First-principles data

When Zn<sub>2</sub>CoFe<sub>3</sub>O<sub>8</sub> [R-3m, rhombohedral] is calculated with r²SCAN+U, the volume is 10.7 Å^3/atom.

We ran DFT-r2SCAN on Ba<sub>6</sub>Si<sub>2</sub>O<sub>9</sub>S [Fm-3m, cubic] and found that its theoretical density is 4.80 g cm⁻³, its decomposition energy ΔE<sub>d</sub> (compound minus competing phases) is 119 meV atom⁻¹ and its cohesive energy of the solid is 5.78 eV per atom.

We ran a learned potential, on a structure that the potential relaxed and DFT didn't on Ag<sub>2</sub>Co<sub>2</sub>Te<sub>5</sub>Se [Pmmn, orthorhombic] and found that its MLIP-relaxed volume (no DFT relaxation) is 23.56 Å^3/atom, its energy of formation ΔE<sub>f</sub> from a machine-learned interatomic potential at the geometry optimized with that potential rather than DFT is -0.131 eV per atom and its MLIP energy above competing phases (MLIP-relaxed structure, no DFT relaxation) is 79 meV atom⁻¹.

When a (100)-oriented surface of Ba<sub>2</sub>Gd<sub>2</sub>O<sub>5</sub> [P4mm, tetragonal] is calculated with r²SCAN+rVV10, the surface energy σ is 0.88 J/m^2.

When Mn<sub>3</sub>O<sub>4</sub> [I4<sub>1</sub>/amd, tetragonal] is calculated with r²SCAN+U, the theoretical density is 4.80 g cm⁻³ and the decomposition energy ΔE<sub>d</sub> (compound minus competing phases) is -57 meV atom⁻¹. In the lab, Mn3O4 (I41/amd) shows a density of 4.856 g/cm³ (hausmannite).

When Ir<sub>2</sub>(SO<sub>4</sub>)<sub>3</sub> [P2<sub>1</sub>/c, monoclinic] is calculated with DFT-HSE06, the ΔH<sub>f</sub> is -1.07 eV per atom.

When AlMo(PO<sub>4</sub>)<sub>3</sub> [P2<sub>1</sub>/c, monoclinic] is calculated with DFT-r2SCAN, the theoretical density is 3.22 g cm⁻³, the decomposition energy ΔE<sub>d</sub> (compound minus competing phases) is 13 meV atom⁻¹ and the cohesive energy of the solid is 5.57 eV per atom.

We ran DFT-r2SCAN on a (11-23)-oriented surface of Mg<sub>5</sub>TeSe<sub>3</sub>S [P3m1, trigonal] and found that its surface energy σ is 0.72 J/m^2.

We ran DFT-HSE06 on ZnGe2I6 [Pm] and found that its computed E<sub>g</sub> is 2.71 eV.

We ran DFT-r2SCAN on TiIr [P4/mmm] and found that its elastic shear modulus is 90 GPa and its tensile modulus is 241 GPa.

We ran DFT-r2SCAN on a (100)-oriented surface of CaRh<sub>2</sub>B<sub>2</sub> [Fddd, orthorhombic] and found that its surface energy σ is 1.79 J/m^2.

We ran r²SCAN+rVV10 on pyrite-type SiN<sub>2</sub> and found that its elongation of the Wulff shape is 1, its Wulff shape flatness is 1, its average surface energy γ<sub>avg</sub> of the Wulff particle is 2.92 J/m^2 and its formation energy E<sub>f</sub> of 5 nm NPs is -0.538 eV per atom.

We ran DFT-r2SCAN on a (0001)-oriented surface of ilmenite-type CdGeO<sub>3</sub> and found that its ionization potential is 5.81 eV.

When TlPSeS<sub>2</sub> [Immm, orthorhombic] is calculated with r²SCAN+rVV10, the magnetic moment per atom is 0.00 μ_B/atom.

When LiCa6LaTi8O24 [Pm] is calculated with DFT-r2SCAN, the volume is 11.2 Å^3/atom.

We ran r²SCAN+rVV10 on the (11-20) surface of Ba3Th2Ge3 [P63/mcm] and found that its work function Φ is 2.91 eV.

We ran DFT-r2SCAN on RbNbO3 [P2/c] and found that its elastic shear modulus is 12 GPa and its tensile modulus is 32 GPa.

We ran DFT-r2SCAN on a (111)-oriented surface of WAlGe [Fdd2, orthorhombic] and found that its surface energy σ is 1.92 J/m^2.

When CuBe2AlTe4 [I-42m] is calculated with r²SCAN+rVV10, the K<sub>0</sub> is 60 GPa.

When BaGa2Si4Te12 [I422] is calculated with DFT-PBEsol, the K<sub>0</sub> is 15 GPa.

We ran optB86b-vdW on 1T-ZrSe2 [P-3m1] and found that its sliding energy barrier is 3.37 meV/Å^2 and its sliding energy barrier (higher value if there are two interlayer gaps) is 3.37 meV/Å^2.

We ran r²SCAN+rVV10 on In<sub>2</sub>SeS [P6<sub>3</sub>mc, hexagonal] and found that its volume is 28.0 Å^3/atom.

When Ca<sub>3</sub>MgHfSi<sub>3</sub>O<sub>12</sub> [Ia-3, cubic] is calculated with DFT-HSE06, the computed minimum vertical gap between the valence and conduction bands is 5.96 eV.

When Ca<sub>3</sub>TeO<sub>6</sub> [Ia-3, cubic] (without spin polarization) is calculated with r²SCAN+rVV10, the theoretical density is 4.14 g cm⁻³ and the cohesive energy of the solid is 5.20 eV per atom.